DFT results

S on Si's site next to interstitial Ni in diamond cubic Si (space group Fd-3m) (net spin 0 μB at charge 0 and 1 μB at charge -1, in a metastable form at charge 0) was studied in HISS (remark: it has rearranged away from the named sites; such values missed their lab check), where its relaxation energy (charge 0, from the geometry of charge -1) equals 0.13 eV, its Huang Rhys factor (charge 0, from the geometry of charge -1) equals 5.9, its effective phonon energy (charge 0, along the 0/-1 configuration coordinate) equals 22 meV, its relaxation energy (charge -1, from the geometry of charge 0) equals 0.13 eV, its Huang Rhys factor (charge -1, from the geometry of charge 0) equals 5.9 and its effective phonon energy (charge -1, along the 0/-1 configuration coordinate) equals 22 meV.
Al on Pd's site paired with one Pd vacancy in Pd2Al3 (space group P-3m1) was studied in RPBE + transition-state theory with r2SCAN vibrations (remark: the same calculation in r2SCAN missed its lab check on diffusion in compounds; a lower path may exist), where its log10 of the defect's own diffusion coefficient in cm²/s at 300 °C (along c) equals -21.0.
the reaction NH3* + O* → NH2* + OH* on Al-terminated Al3Ti(110) was studied in optB88-vdW//rev-vdW-DF2 (remark: the same calculation in rev-vdW-DF2 missed its lab check; the barrier may be too low, as DFT didn't follow the whole path), where its activation barrier from the separately adsorbed reactants equals 1.05 eV.
Within LAK on r2SCAN geometries, an O atom (neighbours Ga at 1.86 Å (which has 3 O), Zn at 1.87 Å (4 O), In at 2.06 Å (6 O); 2.84 Å from the defect) at an O vacancy (charge 0; the missing O was bonded to 1 In, 1 Ga and 1 Zn; nearest metals Ga at 1.4 Å, Zn at 1.8 Å, In at 2.2 Å, Zn at 3.0 Å and In at 3.5 Å) in low-density amorphous InGaZnO4 (5.24 g/cm³) (remark: such values missed their lab check; a learned potential made the glass) is found to have a quadrupole coupling C_Q of ¹⁷O of 4.90 MHz and a field-gradient asymmetry η of 0.53.
the aqueous cleavage of the B-F bond of [B(OH)3-F]⁻ by water (helped by HF) (3 further explicit waters, etchant at 1 mol/L, dissociative path) was studied in ωB97M-V/SMD//B3LYP-D4 (remark: this method missed its lab check), where its electronic energy of the reactant complex relative to the separated reactants equals -60.1 kJ/mol, its electronic energy of the first transition state relative to the separated reactants (B-F breaks and H transfer) equals -24.7 kJ/mol, its electronic energy of the first intermediate relative to the separated reactants (with the bond broken and nothing in its place) equals -60.7 kJ/mol, its electronic energy of the second transition state relative to the separated reactants (2 H transfers) equals -27.8 kJ/mol, its electronic energy of the second intermediate relative to the separated reactants (with the bond broken and nothing in its place) equals -63.7 kJ/mol and its electronic energy of the third transition state relative to the separated reactants (B-O forms) equals -31.3 kJ/mol.
Within RPBE ΔSCF on r2SCAN+rVV10 geometries, a C atom (in C9H9O3Ru; bonded to 2 H and C, and to Ru of the surface) of the adsorbed product of the step Ru(dmbd)(CO)3 → C9H9O3Ru* + H* (Ru(dmbd)(CO)3 dissociates at a C-H bond of one of the diene's methyls; dmbd = 2,3-dimethylbutadiene) on pristine ruthenium (0001) substrate (coverage 0.99 × 10¹⁴ cm⁻²) (remark: not checked against measurements; the product may have lower forms) is found to have a core-level C 1s binding-energy shift (relative to C bonded to 2 H, C and Ru in gaseous Ru(dmbd)(CO)3, after adding the adsorbate-free surface's work function) of -1.30 eV.
Within transition-state theory on rev-vdW-DF2//r2SCAN+rVV10, the reaction O-H* + Hf(OiPr)4 → O-Hf(OiPr)3* + iPrOH (Hf(OiPr)4 = tetraisopropoxohafnium) at a full inhibitor layer of acetic acid (bound by AcOH + OH* → C2H3O2* + H2O; 3.4 per nm²) on a-SiO2 (4.1 OH/nm²) (1.45 nm² periodic slab, gas held at 10 Pa) (remark: not checked against measurements; from a constrained structure, not a true saddle; one patch of a glass that a learned potential made; the slab has a lower form; the true top may be higher; with estimated vibrations) is found to have a Arrhenius activation energy of the reaction from the adsorbed state (250 °C) of 0.83 eV, a log10 of the rate constant of the reaction from the adsorbed state in s⁻¹ (250 °C) of 6.1, a log10 of the reverse rate constant in s⁻¹ (250 °C) of 9.5 and a log10 of the reaction probability per collision (250 °C) of -4.9.
Within r2SCAN+rVV10, halite-type Al0.83Sc0.17N with gadolinium replacing 16.7% of the host cations (σ = 0, single SQS configuration, Al32Sc8Gd8N48) is found to have a mean Bader charge of Al of 2.51 e, a mean Bader charge of Sc of 1.89 e, a mean Bader charge of Gd of 1.88 e and a mean Bader charge of N of -2.30 e.